| Crystal | Space group | System | Functional | Remark | net spin magnetization integrated over the cell [μB] | Maximum spin magnetic moment on a single atom [μB] |
|---|---|---|---|---|---|---|
| Zn3Si2GeN6 | P31m | Ga_Si center, site fraction 1/6 | PBE+D3 | doubtful | 0.295 | 0.024 |
| LiF | I4/mmm | neutral Li vacancy, under +0.5% of biaxial strain in the (001) plane, 32-atom cell | DFT (LDA) | - | 0.963 | 0.082 |
| Sc4Y2O9 | R3 | N_O center (site 3 of 5), 5.56% N substitution | DFT-r2SCAN | - | 1 | 0.670 |
| NiPS3 | C2/m | P_Ni⁰ center, supercell of 30 atoms | PBE+D3(BJ) | doubtful: the moment doesn't fit the electron count, so bands are partly filled on this k-mesh | 1.304 | 1.053 |
| Mg3MnTe4 | P-4m2 | V_Mn⁰ center, supercell of 32 atoms | DFT-PBE | - | 2.994 | 4.156 |
| Hf3SSe5 | P3m1 | H_i⁰ center, supercell of 36 atoms | rVV10 | doubtful: the moment doesn't fit the electron count, so bands are partly filled on this k-mesh | 0.647 | 0.094 |
| KNbF6 | P4_2/mcm | Sn_Nb center, site fraction 1/4 | DFT-PBE | - | 1 | 0.144 |
| ZrSe2 | P2_1/c | Nb_Zr center, 25% Nb substitution | revTPSS | - | 0.969 | 0.630 |
| Mg2SnSiO6 | R3 | In substituting for Si, 1 in 4 | DFT-r2SCAN | - | 1 | 0.073 |
| Al3GaN4 | Pm-3m | V_Ga⁰ center, supercell of 32 atoms | HSEsol | doubtful | 0.500 | 0.034 |
| Ga4AlAs5 | R3m | Cd_Ga center (site 4 of 4), site fraction 1/16 | DFT-PBE | doubtful | 0.481 | 0.044 |
| monoclinic NaOH | - | N_O center, site fraction 1/8 | DFT-PBE | - | 1 | 0.790 |
| MgTiO3 | - | Cl_O center in a sheet, site fraction 1/18 | DFT-PBEsol | - | 1 | 0.284 |
| WMoSe2Te2 | P3m1 | V_Te⁰ center (next to 3 Mo), supercell of 24 atoms | DFT-PBEsol | doubtful | 0.109 | 0.037 |
| MoWS3Se | P3m1 | neutral Se-on-Mo antisite (next to 6 S), 36-atom cell | vdW-DF-cx | - | 0.028 | 0.009 |
| Sb2Se2Te | - | As substituting for Te in a sheet, 14.3% As | DFT-PBE | doubtful: the moment doesn't fit the electron count, so bands are partly filled on this k-mesh | 0.732 | 0.030 |